[r²SCAN shifted to the HSE06 gap] monoclinic HoSbO4 (P21/c, no. 14) (remark: 4f levels left out): lowest photon energy with direct absorption coefficient α_dir ≥ 1 μm⁻¹ = 4.48 eV, computed absorption threshold measured from the band-gap energy = 0.17 eV, lowest photon energy with direct absorption coefficient α_dir ≥ 10 μm⁻¹ = 5.20 eV, linear absorption coefficient (direct transitions, 589 nm) = 0.00 per μm, ideal solar cell efficiency for a 0.5 μm thick absorber with direct absorption only = 0.0 %
[r2SCAN] MnPt2Al4 (R-3m): E_f = -0.89 eV atom⁻¹
[r2SCAN] cubic RhPtCuZn (F-43m, no. 216): free-carrier plasma frequency = 6.07 eV, r.m.s. Fermi speed = 5.19 ×10⁵ m/s, bulk resistivity × electron mean free path = 7.49 ×10⁻¹⁶ Ω m²
[r²SCAN shifted to the HSE06 gap + spin-orbit coupling] rhombohedral Tl2SrCaBr6 (R3, no. 146): lowest photon energy with direct absorption coefficient α_dir ≥ 1 μm⁻¹ = 4.67 eV, computed absorption threshold measured from the band-gap energy = 0.12 eV, lowest photon energy with direct absorption coefficient α_dir ≥ 10 μm⁻¹ = 4.67 eV, linear absorption coefficient (direct transitions, 589 nm) = 0.00 per μm, ideal solar cell efficiency for a 0.5 μm thick absorber with direct absorption only = 0.0 %